MgZnO2 (Pmc21), F on O's site, an ordered alloy, on the 2a site with 2 Mg + 2 Zn neighbours at a mean 1.98 Å / DD-RSH-CAM / shortest F–Mg bond length, q = +1: 2.00 Å / F displacement from the ideal lattice site, charge state +1: 0.13 Å